Calculated properties

Formula & Case & Functional & Remark & Molecular adsorption energy (negative if bound) [eV] \\
\hline
amorphous SiO₂ with 4.1 OH per 100 Å² of surface & (benzene)(1,3-cyclohexadiene)ruthenium adsorbed on a full inhibitor layer of acetic acid (bound by AcOH + OH* → C2H3O2* + H2O; 3.4 per nm²), 1.45 nm² periodic slab model & optB88-vdW//r²SCAN+rVV10 & not checked against measurements; one patch of a glass that a learned potential made; the slab has a lower form & -0.96 \\